Q: What does DFT (r2SCAN) give for BaSm2MnHPO2F2 [R3m]?
A: The spin-spiral stabilization energy relative to the most stable collinear configuration is 14.5 meV per magnetic atom, the spin-spiral twist rate q is 297 ° per nm, the spin-spiral wavelength λ is 12 angstrom and the spin-spiral turn angle between the closest neighbors that turn, measured from collinear alignment is 60 °.